Calculated properties

compound  symmetry  theory  result
KYO₂  R3̄m  HSE  calculated VBM–CBM gap 5.62 eV
Ni₂B  P1̄  r²SCAN  C_abs/V of a small sphere in water (400–700 nm) 17 μm²/μm³; C_abs/V of a small sphere in water (700–1350 nm) 5.3 μm²/μm³
Sr₃BiAlO₆  P2₁/c  r2SCAN + spin-orbit coupling  hole-band spin splitting 0.00 meV; spin-splitting parameter α of the valence band 0.00 eV Å; spin-orbit-induced spin splitting in the conduction band 0.00 meV; conduction band spin splitting parameter α_c 0.00 eV Å
ZrPd9Au2  P4/mmm  r²SCAN  average volume per atom 15.7 Å3/atom